According to r2SCAN meta-GGA, the (2 1 1) LuNi surface (space group Pnma) (spin polarization neglected) has a γ_surf of 1.46 J/m². According to r2SCAN meta-GGA, the (0 2 1) MnAl7Nb8O31F surface (space group Cm) has a γ_surf of 0.97 J/m². At the r²SCAN+rVV10 level, the (0 1 0) KC4 surface (space group Pmma) (same orientation, cut at a different position) shows a γ_surf of 0.43 J/m². According to r2SCAN meta-GGA, the (0001) Mg3Ga2Te4O18 surface (space group R32) has a γ_surf of 0.95 J/m². At the r2SCAN meta-GGA level, the (01-11) NbMoC surface (space group P3m1) shows a γ_surf of 2.28 J/m². According to r2SCAN meta-GGA, the (1 1 0) Ca3CdS4 surface (space group Pm-3m) has a γ_surf of 0.70 J/m². At the r2SCAN meta-GGA level, the (110) surface of TaCoPtZn (space group F-43m) shows a γ_surf of 2.24 J/m². According to r2SCAN meta-GGA, the (1 0 2) K16Hg5Te8 surface (space group P4/mmm) has a γ_surf of 0.23 J/m². According to r²SCAN+rVV10, the (10-12) CeThO4 surface (space group P-3m1) has a γ_surf of 1.19 J/m². According to r²SCAN+rVV10, the (1 1 0) LiAlSiTe2Se2 surface (space group C2) (remark: may be polar) has a γ_surf of 0.59 J/m². According to r2SCAN meta-GGA, the (1 1 0) Cu3Ta4O12 surface (space group Im-3) has a γ_surf of 1.29 J/m². At the r2SCAN meta-GGA level, the (01-12) Th2C surface (space group P-3m1) shows a γ_surf of 1.06 J/m². At the r2SCAN meta-GGA level, the (100) surface of CoAl2O4 (space group Fd-3m) shows a γ_surf of 1.73 J/m². At the r2SCAN meta-GGA level, the (001) surface of LaCoGe (space group P4/nmm) shows a γ_surf of 0.43 J/m². At the r2SCAN meta-GGA level, the (110) surface of Th2Ni2Bi (space group P4/mbm) (no spin) shows a γ_surf of 1.03 J/m². According to r2SCAN meta-GGA, the (1 1 1) ScZrFe4 surface (space group F-43m) has a γ_surf of 2.26 J/m². According to r2SCAN meta-GGA, the (1 0 0) LiCu5Nb2S8 surface (space group I-4m2) has a γ_surf of 0.47 J/m². According to r2SCAN meta-GGA, the (110) surface of Sr3Lu2Si3O12 (space group Ia-3d) (remark: perhaps lowered by a distortion) has a γ_surf of 2.02 J/m². At the r2SCAN meta-GGA level, the (0 0 1) KBiNiO3 surface (space group P21/m) (spin polarization neglected) shows a γ_surf of 0.05 J/m². At the r²SCAN+rVV10 level, the (1 -1 0) CNS2F5 surface (space group P-1) shows a γ_surf of 0.10 J/m². At the r2SCAN meta-GGA level, the (11-20) surface of La7Ti8Sb8AsO48 (space group P3) shows a γ_surf of 1.17 J/m². At the r2SCAN meta-GGA level, the (201) surface of MgHfAs2 (space group Pnnm) shows a γ_surf of 0.99 J/m². At the r2SCAN meta-GGA level, the (1 0 1) Ta3WSi2 surface (space group Fmm2) shows a γ_surf of 2.63 J/m². At the r2SCAN meta-GGA level, the (0 1 2) RhIrSb surface (space group Pnma) shows a γ_surf of 1.28 J/m². According to r²SCAN+D4, the (01-14) BiCu2SbS4 surface (space group P3m1) has a γ_surf of 0.43 J/m². According to r2SCAN meta-GGA, the (3 3 1) Hf2MnIr surface (space group Fm-3m) (spin polarization neglected) has a γ_surf of 2.78 J/m². At the r²SCAN+rVV10 level, the (1 0 0) Cd2GeSiAs4 surface (space group I-4) shows a γ_surf of 0.88 J/m². At the r2SCAN meta-GGA level, the (1 1 0) L12 VRh3 surface shows a γ_surf of 2.82 J/m². According to r2SCAN meta-GGA, the (1 1 1) MnFe2Ni surface (space group P4/mmm) has a γ_surf of 2.14 J/m². At the r2SCAN meta-GGA level, the (10-13) Si2O(BO3)2 surface (space group P321) (remark: perhaps lowered by a distortion) shows a γ_surf of 1.20 J/m². At the DFT (PBEsol) level, the (1 1 0) ScRh5Al7 surface (space group Imm2) shows a γ_surf of 1.80 J/m². According to r²SCAN+rVV10, the (1 1 3) Zr3Ru4Bi surface (space group P4/mmm) has a γ_surf of 1.92 J/m².